Simulation summary

r²SCAN predicts that iridium-site rhodium (Rh(Ir)) in cubic IrAs3 (iridium triarsenide) [Im-3, no. 204] (1-in-8 replacement) has a unit-cell edge length a of 8.513 Å, an average of the 6 shortest interatomic distances from the doping site of 2.450 Å and a ΔV_atom/V_atom of -0.045 %.
HSE06+D3 predicts that monoclinic Mo2S2SeTe [Cm, no. 8] has a calculated band gap of 1.36 eV.
HSE06 predicts that TiHf5NbC7 [Cm] has a D(E) averaged from about 0.4 eV below to about 0.4 eV above EF of 0.150 states/eV per atom.
r²SCAN gives the (11-20) surface of TaWN2 [P3m1] (4.5 Å film) (remark: doubtful: the cells may differ in a second way, such as a distortion that only some of them made, so their differences needn't come from the stated change) an E_surf of 1.39 J/m².
HSE06 gives a neutral titanium-on-nickel antisite (Ti(Ni)) in tetragonal Ni2MoTi3 [P4/mmm, no. 123] (24-site supercell) a D(E) averaged from about 0.4 eV below to about 0.4 eV above EF of 0.763 states/eV per atom.
r²SCAN gives the tetragonal Al4AgNi3 (110) surface [P4/mmm, no. 123] (8.1 Å thick layer) (remark: doubtful) a D(E) averaged from about 0.2 eV below to about 0.2 eV above EF of 0.492 states/eV per atom.
HSE06 gives a neutral sulfur vacancy (V(S)) in hexagonal Ti4SiC2S [P-6m2, no. 187] (32-site supercell) a D(E) averaged from about 0.4 eV below to about 0.4 eV above EF of 0.326 states/eV per atom.
LDA gives germanium-site iridium (Ir(Ge)) in rutile germanium dioxide [P42/mnm, no. 136] (1-in-16 replacement) a calculated HOMO-LUMO gap of 0.051 eV.
HSE06 predicts that the L21 AlNi2Ta (110) surface (12.6 Å thick layer) (remark: doubtful: it includes the strain energy of another functional's geometry) has an E_surf of 2.23 J/m².
r2SCAN+SOC predicts that the (11-20) surface of BaPd2Ga [P63/mmc] (8.8 Å film) has a D(E) averaged from about 0.2 eV below to about 0.2 eV above EF of 0.505 states/eV per atom.
r²SCAN predicts that orthorhombic Hf3P [Cmcm, no. 63] has a mean atomic volume of 19.1 Å³/atom.
PET-OMat-S (machine-learned potential) predicts that HfZrAsP [P-6m2] has a K0 of 133 GPa.